Computed values

At the EAM (force field) level, CoCuAl2 [Pmn21] (remark: doubtful: it relaxed to a cell whose proportions differ from the given one's by over 8%) shows a volume of 14 Å³/atom.
At the EAM (force field) level, MgCu3 [R-3m] shows a volume of 15 Å³/atom.